DFT results

* delafossite PtCoO2 (01-12) deposited on cubic SiGe (110): r2SCAN+rVV10 with HSE06 band edges (remark: this method failed a lab check: a barrier's change between two metals on one substrate) Schottky barrier to the conduction band 0.744 eV, Schottky barrier to the valence band 0.264 eV
* monoclinic Ni3Sn4 (001) deposited on tetragonal Sr2TiO4 (001): r2SCAN+rVV10 with HSE06 band edges (remark: this method failed a lab check: a barrier's change between two metals on one substrate) Schottky barrier to the conduction band 0.366 eV, Schottky barrier to the valence band 3.17 eV
* rhombohedral PdCoO2 (01-12) deposited on cubic TiNiSn (110): r2SCAN+rVV10 with HSE06 band edges (remark: this method failed a lab check: a barrier's change between two metals on one substrate) Schottky barrier to the conduction band 0.144 eV, Schottky barrier to the valence band 0.451 eV
* Fm-3m Cu(110) on F-43m BP(110): r2SCAN+rVV10 with HSE06 band edges (remark: this method failed a lab check: a barrier's change between two metals on one substrate) Schottky barrier to the conduction band 1.17 eV, Schottky barrier to the valence band 0.781 eV
* Im-3m Mo(110) on Pn-3m Cu2O(110): r2SCAN+rVV10 with HSE06 band edges (remark: this method failed a lab check: a barrier's change between two metals on one substrate) Schottky barrier to the conduction band 0.909 eV, Schottky barrier to the valence band 1.04 eV
* Cmcm YSi(111) on Pm-3m SrZrO3(110), fit 3: r2SCAN+rVV10 with HSE06 band edges (remark: this method failed a lab check: a barrier's change between two metals on one substrate) Schottky barrier to the conduction band 0.501 eV, Schottky barrier to the valence band 4.35 eV
* tetragonal FePt (001) deposited on cubic AlAs (110): r2SCAN+rVV10 with HSE06 band edges (remark: this method failed a lab check: a barrier's change between two metals on one substrate) Schottky barrier to the conduction band 0.791 eV, Schottky barrier to the valence band 1.19 eV
* rhombohedral PdCoO2 (0001) deposited on rhombohedral Ba3Nb2O8 (0001): r2SCAN+rVV10 with HSE06 band edges (remark: this method failed a lab check: a barrier's change between two metals on one substrate) Schottky barrier to the conduction band 1.69 eV, Schottky barrier to the valence band 4.50 eV